Computed values

Q: What does HSE06+D3(BJ) give for Zr$_2$TiS$_2$Se$_4$ [P3m1] (-2% biaxial strain in the (0001) plane) (remark: doubtful)?
A: The computed smallest direct gap is 0.694 eV.